Calculated properties

We ran SevenNet-0 (machine-learned potential) on monoclinic Bi4AsO4Br (space group C2/m, monoclinic) (uniaxially strained by -3% along [100], zero transverse strain) and found that its elastic strain energy is 5.132 meV per atom and its uniaxial stress (tension positive) is -2.866 GPa.
We ran CHGNet 0.3.0 (machine-learned potential) on tetragonal CuNd2O4 (space group I4/mmm, tetragonal) ((001) biaxial strain, ε = +1.5%) and found that its elastic strain energy is 5.446 meV per atom and its average of the two in-plane principal stresses (tension taken as positive) is 4.186 GPa.
When rhombohedral AlGa2ScO6 (space group R3, rhombohedral) ((0001) biaxial strain, ε = -2.25%) is calculated with DFT (PBEsol), the elastic strain energy is 15.16 meV per atom and the average of the two in-plane principal stresses (tension taken as positive) is -10.89 GPa.
When HfPtSe4 (space group P2/m) (-1.6% biaxial strain in the (100) plane) is calculated with MACE-MPA-0+D3(BJ) (machine-learned potential), the elastic strain energy is 3.279 meV per atom and the average of the two in-plane principal stresses (tension taken as positive) is -1.430 GPa.
We ran PET-OMat-S (machine-learned potential) on monoclinic Ti7HfSi8 (space group Pm, monoclinic) ((001) biaxial strain, ε = -4.5%) and found that its elastic strain energy is 54.83 meV per atom and its average of the two in-plane principal stresses (tension taken as positive) is -13.17 GPa.
We ran Stillinger-Weber (force field) on tetragonal Zn2SSe (space group P-4m2, tetragonal) ((110) biaxial strain, ε = +1.5%) and found that its elastic strain energy is 3.607 meV per atom and its average of the two in-plane principal stresses (tension taken as positive) is 1.774 GPa.
We ran DFT (r2SCAN) on rhombohedral NaHF2 (space group R-3m, rhombohedral) (under uniaxial strain of -1.2% in the [0001] direction) and found that its elastic strain energy is 0.443 meV per atom and its uniaxial stress (tension positive) is -0.973 GPa.
When trigonal Fe5CuSe6 (space group P-3m1, trigonal) (under uniaxial strain of -2% in the [11-20] direction) is calculated with SevenNet-l3i5 (machine-learned potential), the elastic strain energy is 1.125 meV per atom and the uniaxial stress (tension positive) is -1.106 GPa.